crystal & symmetry & system & theory & result \\
\hline
BVO$_{4}$ & I-4, no. 82 & P = 4 GPa & HSE06 & calculated min. direct gap 4.625 eV \\
MgCs$_{3}$Cl$_{5}$ & I4/mcm, no. 140 & - & PBEsol & lowest optical-branch frequency at the BZ center (negative for an imaginary mode) 29.86 cm-1 \\